Relaxed structures from a DFT study of a free-standing (111) film of 6 cation layers cut from cubic (fluorite, Fm-3m) CeO2; 1×2 cell, bare, doped with 1 Hf for Ce per 102 Å² cell

They can include metastable forms, forms that only their symmetry keeps from distorting, and reference structures, such as a clean host or a free molecule. Many lattices were held, and may come from another functional. Learned potentials proposed many of the starting structures, and made any amorphous part.

A film (47 Ce, 1 Hf and 96 O atoms), relaxed in r2SCAN+rVV10:
144
Lattice="7.6747 0 0 7.6747 13.293 0 0 0 31.2" pbc="T T F"
O 1.922 3.32 7.019
O 5.759 3.32 7.019
O 3.841 6.643 7.019
O 7.678 6.643 7.019
O 5.759 9.966 7.02
O 9.596 9.966 7.02
O 7.678 13.29 7.019
O 11.515 13.29 7.019
Ce 1.921 1.105 7.779
Ce 5.759 1.105 7.779
Ce 3.84 4.428 7.779
Ce 7.677 4.428 7.779
Ce 5.759 7.751 7.78
Ce 9.596 7.751 7.78
Ce 7.677 11.074 7.78
Ce 11.515 11.074 7.78
O 3.841 2.212 8.57
O 7.677 2.212 8.57
O 5.759 5.535 8.57
O 9.596 5.536 8.57
O 7.678 8.859 8.57
O 11.515 8.859 8.57
O 9.596 12.182 8.57
O 13.434 12.183 8.57
O 1.921 1.105 10.093
O 5.759 1.105 10.094
O 3.84 4.428 10.094
O 7.678 4.428 10.094
O 5.759 7.751 10.094
O 9.596 7.751 10.095
O 7.677 11.074 10.094
O 11.515 11.074 10.094
Ce 3.84 2.212 10.891
Ce 7.677 2.212 10.891
Ce 5.759 5.535 10.891
Ce 9.596 5.535 10.891
Ce 7.678 8.859 10.892
Ce 11.515 8.859 10.892
Ce 9.596 12.182 10.891
Ce 13.434 12.183 10.891
O 1.922 3.319 11.675
O 5.759 3.321 11.674
O 3.841 6.642 11.674
O 7.677 6.642 11.674
O 5.759 9.967 11.675
O 9.596 9.967 11.674
O 7.679 13.29 11.674
O 11.514 13.29 11.674
O 3.842 2.211 13.244
O 7.676 2.212 13.243
O 5.759 5.535 13.246
O 9.596 5.535 13.244
O 7.678 8.858 13.243
O 11.514 8.858 13.243
O 9.596 12.182 13.245
O 13.433 12.185 13.242
Ce 1.921 3.319 14.027
Ce 5.759 3.32 14.027
Ce 3.84 6.642 14.026
Ce 7.677 6.642 14.026
Ce 5.759 9.968 14.025
Ce 9.596 9.968 14.026
Ce 7.678 13.291 14.027
Ce 11.514 13.291 14.027
O 1.921 1.108 14.808
O 5.759 1.105 14.815
O 3.838 4.425 14.81
O 7.679 4.425 14.81
O 5.758 7.753 14.809
O 9.596 7.751 14.81
O 7.674 11.075 14.808
O 11.517 11.075 14.808
O 1.921 3.317 16.382
O 5.759 3.324 16.378
O 3.842 6.639 16.374
O 7.675 6.639 16.374
O 5.758 9.97 16.379
O 9.596 9.974 16.371
O 7.684 13.29 16.376
O 11.507 13.29 16.376
Ce 1.921 1.106 17.164
Ce 5.758 1.108 17.162
Ce 3.839 4.426 17.162
Ce 7.677 4.426 17.162
Ce 9.596 7.749 17.154
Ce 5.758 7.752 17.156
Ce 7.676 11.077 17.158
Ce 11.515 11.077 17.158
O 3.846 2.208 17.945
O 7.67 2.208 17.945
O 9.596 5.536 17.941
O 7.684 8.857 17.93
O 11.507 8.857 17.93
O 13.433 12.199 17.932
O 5.758 5.54 17.951
O 9.596 12.178 17.96
O 1.921 1.118 19.51
O 5.758 1.111 19.54
O 3.835 4.418 19.51
O 7.681 4.417 19.51
O 9.595 7.746 19.514
O 5.758 7.777 19.508
O 7.646 11.069 19.509
O 11.544 11.068 19.509
Ce 3.837 2.215 20.307
Ce 7.679 2.215 20.307
Ce 5.758 5.539 20.295
Ce 9.595 5.532 20.297
Ce 7.682 8.857 20.284
Ce 11.508 8.857 20.284
Ce 9.596 12.182 20.299
Ce 13.433 12.191 20.293
O 1.921 3.322 21.114
O 5.757 3.352 21.109
O 3.85 6.627 21.073
O 7.666 6.625 21.073
O 9.594 9.996 21.05
O 7.716 13.284 21.095
O 11.476 13.282 21.095
O 5.758 9.961 21.201
O 7.74 8.832 22.543
O 11.448 8.835 22.543
O 13.435 12.225 22.543
O 3.859 2.199 22.62
O 7.657 2.202 22.62
O 9.596 5.575 22.615
O 5.757 5.595 22.654
O 9.596 12.124 22.696
Hf 13.433 9.988 23.268
Ce 1.921 3.312 23.417
Ce 5.756 3.334 23.414
Ce 7.675 6.691 23.38
Ce 11.517 6.696 23.38
Ce 9.591 9.923 23.366
Ce 11.549 13.255 23.403
Ce 15.321 13.261 23.403
O 5.756 8.009 24.032
O 7.458 10.953 24.045
O 11.737 10.959 24.045
O 1.918 1.099 24.152
O 5.758 1.066 24.18
O 3.842 4.428 24.152
O 7.673 4.431 24.152
O 9.594 7.778 24.181

A film (47 Ce, 1 Hf and 96 O atoms), relaxed in r2SCAN+rVV10:
144
Lattice="7.6747 0 0 7.6747 13.293 0 0 0 31.3" pbc="T T F"
O 1.917 3.321 6.992
O 5.754 3.322 6.992
O 3.836 6.644 6.992
O 7.673 6.644 6.992
O 5.756 9.968 6.992
O 9.593 9.968 6.992
O 7.674 13.291 6.991
O 11.511 13.291 6.991
Ce 1.917 1.106 7.751
Ce 5.754 1.106 7.751
Ce 3.836 4.429 7.752
Ce 7.673 4.429 7.752
Ce 5.755 7.752 7.752
Ce 9.593 7.752 7.752
Ce 7.674 11.076 7.751
Ce 11.511 11.076 7.751
O 3.836 2.213 8.542
O 7.673 2.213 8.542
O 5.755 5.537 8.543
O 9.592 5.537 8.543
O 7.674 8.86 8.542
O 11.511 8.86 8.542
O 9.592 12.184 8.542
O 13.43 12.184 8.542
O 1.917 1.106 10.065
O 5.754 1.106 10.066
O 3.836 4.429 10.066
O 7.673 4.429 10.066
O 5.756 7.753 10.066
O 9.593 7.753 10.066
O 7.674 11.076 10.065
O 11.511 11.076 10.065
Ce 3.836 2.213 10.863
Ce 7.672 2.213 10.863
Ce 5.755 5.537 10.864
Ce 9.593 5.537 10.863
Ce 7.674 8.861 10.864
Ce 11.512 8.861 10.863
Ce 9.592 12.183 10.863
Ce 13.429 12.183 10.863
O 1.916 3.32 11.646
O 5.754 3.321 11.647
O 3.838 6.645 11.646
O 7.674 6.645 11.646
O 5.756 9.969 11.646
O 9.593 9.969 11.646
O 7.673 13.291 11.646
O 11.509 13.291 11.647
O 3.834 2.212 13.216
O 7.671 2.211 13.216
O 5.757 5.537 13.217
O 9.594 5.538 13.215
O 7.676 8.861 13.216
O 11.513 8.862 13.214
O 9.59 12.183 13.217
O 13.427 12.183 13.216
Ce 1.918 3.319 13.995
Ce 5.754 3.319 13.999
Ce 3.839 6.646 13.997
Ce 7.677 6.647 13.998
Ce 9.593 9.97 14
Ce 13.429 9.97 13.999
Ce 11.507 13.289 14.001
Ce 15.345 13.29 14
O 1.914 1.105 14.785
O 5.749 1.102 14.784
O 3.836 4.428 14.781
O 7.677 4.427 14.779
O 5.758 7.757 14.78
O 9.599 7.756 14.781
O 7.67 11.076 14.784
O 11.511 11.076 14.784
O 1.919 3.32 16.348
O 5.756 3.317 16.346
O 3.843 6.648 16.347
O 7.683 6.649 16.341
O 15.342 13.287 16.349
O 9.591 9.976 16.35
O 13.429 9.97 16.354
O 11.499 13.286 16.354
Ce 1.911 1.103 17.138
Ce 5.75 1.103 17.136
Ce 3.838 4.427 17.127
Ce 7.688 4.426 17.119
Ce 5.758 7.762 17.128
Ce 9.601 7.754 17.13
Ce 7.666 11.078 17.139
Ce 11.501 11.077 17.142
O 3.833 2.208 17.915
O 7.671 2.203 17.913
O 5.773 5.535 17.893
O 9.603 5.546 17.912
O 7.687 8.861 17.914
O 11.506 8.867 17.919
O 9.57 12.188 17.934
O 13.419 12.184 17.921
O 1.914 1.129 19.505
O 5.744 1.105 19.49
O 3.851 4.419 19.466
O 7.703 4.415 19.464
O 9.614 7.749 19.501
O 5.766 7.76 19.466
O 7.637 11.065 19.506
O 11.486 11.089 19.492
Ce 5.812 5.523 20.206
Ce 3.842 2.226 20.266
Ce 7.679 2.209 20.273
Ce 9.611 5.555 20.282
Ce 7.655 8.859 20.263
Ce 11.484 8.861 20.29
Ce 9.572 12.179 20.292
Ce 13.401 12.185 20.282
O 5.78 3.312 21.048
O 7.706 6.63 21.038
O 3.812 0.019 21.08
O 9.601 3.382 21.105
O 3.935 6.596 21.051
O 9.573 9.974 21.072
O 13.336 9.958 21.093
O 15.332 13.288 21.07
O 5.776 5.536 22.511
O 7.583 8.865 22.538
O 7.692 2.216 22.587
O 3.854 2.261 22.599
O 9.728 5.719 22.621
O 11.382 8.66 22.613
O 9.567 12.199 22.614
O 13.394 12.196 22.585
Hf 4.07 6.519 23.11
Ce 3.815 0.015 23.379
Ce 5.789 3.327 23.358
Ce 1.955 3.387 23.378
Ce 7.709 6.7 23.403
Ce 9.513 9.913 23.42
Ce 13.337 9.93 23.385
Ce 15.332 13.282 23.382
O 3.931 4.598 24.045
O 5.616 7.622 24.045
O 1.957 1.143 24.134
O 5.758 1.125 24.133
O 7.743 4.439 24.082
O 11.511 11.011 24.103
O 7.6 11.07 24.128
O 9.249 7.933 24.309

A film (47 Ce, 1 Hf and 96 O atoms), relaxed in r2SCAN+rVV10:
144
Lattice="7.6747 0 0 7.6747 13.293 0 0 0 31.1" pbc="T T F"
O 1.919 3.315 6.997
O 5.756 3.315 6.996
O 3.838 6.64 6.996
O 7.675 6.64 6.996
O 5.756 9.963 6.997
O 9.593 9.963 6.996
O 7.675 13.285 6.998
O 11.512 13.285 6.998
Ce 1.919 1.1 7.759
Ce 5.756 1.1 7.758
Ce 3.838 4.424 7.756
Ce 7.674 4.424 7.756
Ce 5.756 7.748 7.757
Ce 9.593 7.748 7.756
Ce 7.675 11.07 7.758
Ce 11.512 11.07 7.758
O 3.838 2.208 8.548
O 7.674 2.208 8.548
O 5.756 5.532 8.546
O 9.593 5.532 8.545
O 7.675 8.855 8.548
O 11.512 8.855 8.548
O 13.431 12.177 8.549
O 9.593 12.177 8.55
O 1.919 1.1 10.072
O 5.756 1.1 10.073
O 3.837 4.425 10.07
O 7.675 4.425 10.07
O 5.756 7.748 10.07
O 9.593 7.747 10.07
O 7.674 11.07 10.074
O 11.512 11.07 10.074
Ce 3.838 2.21 10.87
Ce 7.674 2.21 10.87
Ce 5.756 5.532 10.868
Ce 9.593 5.533 10.866
Ce 7.675 8.855 10.869
Ce 11.512 8.855 10.869
Ce 9.593 12.177 10.871
Ce 13.431 12.178 10.87
O 1.919 3.317 11.649
O 5.756 3.318 11.65
O 3.838 6.64 11.65
O 7.674 6.64 11.65
O 5.756 9.96 11.654
O 9.593 9.961 11.654
O 7.676 13.286 11.653
O 11.511 13.286 11.653
O 3.838 2.21 13.221
O 7.674 2.21 13.221
O 5.756 5.533 13.221
O 9.593 5.533 13.214
O 7.675 8.854 13.225
O 11.512 8.854 13.225
O 9.593 12.176 13.226
O 13.431 12.177 13.219
Ce 1.919 3.321 14.001
Ce 5.756 3.321 14.011
Ce 3.836 6.636 14.002
Ce 7.676 6.636 14.002
Ce 5.756 9.961 14.004
Ce 9.593 9.958 14.01
Ce 7.674 13.288 14.002
Ce 11.513 13.288 14.002
O 1.919 1.106 14.784
O 5.756 1.099 14.784
O 3.832 4.43 14.785
O 7.68 4.43 14.785
O 5.756 7.743 14.791
O 9.593 7.737 14.792
O 7.669 11.071 14.79
O 11.517 11.071 14.79
O 5.756 3.319 16.346
O 9.593 9.96 16.349
O 0.004 0.005 16.353
O 3.833 0.005 16.353
O 9.593 3.326 16.353
O 3.84 6.632 16.362
O 7.672 6.632 16.362
O 5.756 9.945 16.362
Ce 1.919 1.106 17.125
Ce 5.756 1.11 17.132
Ce 5.756 7.743 17.132
Ce 7.677 11.069 17.133
Ce 11.51 11.069 17.133
Ce 3.822 4.434 17.15
Ce 7.69 4.434 17.15
Ce 9.593 7.723 17.152
O 3.84 2.235 17.919
O 7.672 2.235 17.919
O 5.756 5.503 17.937
O 7.695 8.842 17.922
O 11.492 8.842 17.922
O 9.593 12.181 17.904
O 13.431 12.177 17.899
O 9.593 5.532 17.966
O 1.919 1.11 19.467
O 5.756 1.102 19.466
O 3.72 4.493 19.513
O 7.792 4.493 19.512
O 9.593 7.609 19.516
O 5.756 7.74 19.473
O 7.673 11.07 19.468
O 11.514 11.07 19.468
Ce 3.822 2.236 20.241
Ce 7.689 2.236 20.241
Ce 5.756 5.542 20.25
Hf 9.593 5.529 20.231
Ce 9.593 12.175 20.245
Ce 13.431 12.178 20.25
Ce 7.685 8.825 20.252
Ce 11.501 8.825 20.252
O 5.756 3.338 20.999
O 9.593 3.374 21.006
O 7.716 6.612 21.01
O 11.471 6.612 21.01
O 9.593 9.941 21.018
O 5.756 9.951 21.049
O 7.68 13.291 21.046
O 11.507 13.291 21.046
O 9.593 5.531 22.403
O 3.841 2.228 22.543
O 7.671 2.228 22.543
O 5.756 5.53 22.546
O 7.688 8.846 22.552
O 11.498 8.846 22.553
O 9.593 12.161 22.552
O 13.431 12.182 22.569
Ce 5.756 3.318 23.332
Ce 9.593 3.347 23.301
Ce 7.692 6.632 23.307
Ce 11.494 6.632 23.307
Ce 5.756 9.947 23.348
Ce 9.593 9.961 23.346
Ce 7.68 13.286 23.341
Ce 11.506 13.286 23.341
O 1.919 1.09 24.076
O 5.756 1.13 24.096
O 3.807 4.443 24.079
O 7.704 4.443 24.079
O 9.593 7.699 24.088
O 5.756 7.759 24.074
O 7.686 11.063 24.104
O 11.501 11.063 24.104

A film (47 Ce, 1 Hf and 96 O atoms), relaxed in r2SCAN+rVV10:
144
Lattice="7.6747 0 0 7.6747 13.293 0 0 0 31.1" pbc="T T F"
O 5.754 3.32 7.008
O 9.591 3.322 7.015
O 7.674 6.646 7.009
O 11.509 6.646 7.009
O 9.591 9.971 6.999
O 13.429 9.971 7.008
O 11.512 13.289 7.014
O 15.345 13.29 7.014
Ce 1.916 1.101 7.777
Ce 5.754 1.104 7.769
Ce 3.836 4.433 7.766
Ce 7.672 4.433 7.766
Ce 5.754 7.759 7.777
Ce 9.591 7.759 7.765
Ce 7.675 11.071 7.769
Ce 11.507 11.071 7.769
O 3.838 2.213 8.561
O 7.669 2.213 8.561
O 5.754 5.537 8.555
O 9.591 5.546 8.558
O 7.677 8.866 8.558
O 11.505 8.866 8.557
O 9.591 12.176 8.564
O 13.428 12.175 8.569
O 1.917 1.103 10.085
O 5.754 1.092 10.087
O 3.832 4.438 10.079
O 7.675 4.438 10.079
O 5.754 7.756 10.08
O 9.591 7.771 10.085
O 7.679 11.065 10.094
O 11.503 11.065 10.094
Ce 3.834 2.213 10.875
Ce 7.674 2.213 10.875
Ce 5.754 5.546 10.873
Ce 9.591 5.543 10.867
Ce 7.687 8.869 10.897
Ce 11.495 8.869 10.897
Ce 9.591 12.16 10.899
Ce 13.429 12.178 10.875
O 5.754 3.321 11.643
O 9.591 3.331 11.648
O 7.673 6.665 11.656
O 11.509 6.665 11.656
O 5.754 9.949 11.671
O 7.681 13.276 11.663
O 11.501 13.276 11.663
O 9.591 9.968 11.75
O 3.832 2.21 13.208
O 7.675 2.21 13.208
O 5.754 5.544 13.207
O 9.591 5.556 13.218
O 7.758 8.911 13.244
O 11.424 8.911 13.244
O 9.591 12.079 13.247
O 13.429 12.165 13.233
Ce 5.754 3.321 13.988
Ce 9.591 3.321 13.987
Ce 7.686 6.675 13.982
Ce 11.496 6.675 13.982
Hf 9.591 9.967 13.987
Ce 13.428 9.968 13.987
Ce 7.686 13.259 13.992
Ce 11.497 13.259 13.992
O 5.754 7.771 14.738
O 9.591 7.85 14.73
O 7.753 11.026 14.732
O 11.429 11.026 14.732
O 1.916 1.085 14.755
O 5.754 1.097 14.769
O 3.831 4.432 14.767
O 7.676 4.432 14.767
O 9.591 9.967 16.217
O 1.917 3.309 16.324
O 5.753 3.321 16.329
O 7.679 6.66 16.309
O 11.503 6.66 16.309
O 13.429 9.983 16.303
O 7.674 13.271 16.317
O 11.508 13.271 16.317
Ce 1.916 1.098 17.105
Ce 5.754 1.095 17.1
Ce 3.833 4.429 17.098
Ce 7.674 4.429 17.098
Ce 5.754 7.757 17.098
Ce 9.591 7.774 17.073
Ce 7.686 11.066 17.075
Ce 11.496 11.066 17.075
O 3.832 2.203 17.879
O 7.675 2.203 17.879
O 5.754 5.549 17.871
O 9.591 5.539 17.872
O 7.681 8.87 17.865
O 11.501 8.87 17.865
O 9.591 12.162 17.873
O 13.428 12.178 17.877
O 1.916 1.095 19.445
O 5.754 1.102 19.449
O 3.837 4.428 19.443
O 7.67 4.428 19.443
O 5.754 7.759 19.433
O 9.591 7.757 19.441
O 7.675 11.069 19.448
O 11.507 11.069 19.448
Ce 3.835 2.209 20.229
Ce 7.672 2.209 20.229
Ce 5.753 5.537 20.226
Ce 9.591 5.54 20.22
Ce 7.675 8.862 20.227
Ce 11.507 8.862 20.227
Ce 9.591 12.175 20.23
Ce 13.428 12.176 20.22
O 1.916 3.319 21.02
O 5.753 3.32 21.024
O 3.837 6.645 21.019
O 7.67 6.645 21.019
O 5.754 9.962 21.025
O 9.591 9.964 21.029
O 7.673 13.287 21.026
O 11.509 13.287 21.026
O 3.835 2.212 22.546
O 7.671 2.212 22.546
O 5.753 5.535 22.544
O 9.591 5.537 22.541
O 7.673 8.857 22.549
O 11.508 8.857 22.549
O 13.428 12.178 22.548
O 9.591 12.178 22.551
Ce 1.916 3.32 23.335
Ce 5.753 3.319 23.336
Ce 3.835 6.643 23.337
Ce 7.672 6.643 23.337
Ce 5.754 9.965 23.339
Ce 9.591 9.965 23.343
Ce 7.672 13.287 23.337
Ce 11.51 13.287 23.337
O 1.916 1.105 24.095
O 5.753 1.103 24.097
O 3.833 4.428 24.096
O 7.673 4.428 24.095
O 5.753 7.748 24.098
O 9.591 7.747 24.1
O 7.671 11.072 24.101
O 11.51 11.072 24.101
